First-principles data

Li$_{2}$BeSi$_{3}$ [I-42d, no. 122] by DFT (r2SCAN) -> calculated density 2.00 g/cm^3, atomisation energy per atom 3.54 eV/atom